Within r2SCAN, Cu4Zn3 (space group I4/mmm) is found to have a mean density of states in a window of roughly ±0.2 eV centred on EF of 0.267 states/eV per atom. CoNb6 (space group I4/mmm) was studied in SevenNet-l3i5 (machine-learned potential), where its elastic stiffness coefficient c44 equals 13.82 GPa, its Poisson's ratio (Voigt–Reuss–Hill average) equals 0.436, its vL (polycrystal) equals 4.924 km/s, its polycrystalline transverse sound velocity equals 1.653 km/s and its Debye temperature ΘD from the average sound velocity equals 216.9 K.